Formula & Case & Functional & r(Ge–Cl) of the scissile bond [angstrom] & Ge-Cl Mayer bond order (bond broken by the reaction) & r(H–O) of the scissile bond [angstrom] & H-O Mayer bond order (bond broken by the reaction) & Ge–O distance (bond formed in the reaction) [angstrom] & Mayer bond order of the Ge–O bond formed in the reaction \\
\hline
encounter complex in the gas-phase protolytic reaction of GeCl(OH)$_{3}$ with H$_{2}$O yielding Ge(OH)$_{4}$ and HCl & spin singlet & ωB97X-D3(BJ) & 2.12 & 1.07 & 0.97 & 0.97 & 3.43 & 0.04 \\